Formula & Space group & System & Method & W–P distance to the 4 nearest P neighbors [Å] \\
\hline
cubic indium phosphide & F$\bar{4}$3m & W$_{In}$ center, neutral charge state with 1 unpaired electron & r2SCAN & 2.36 \\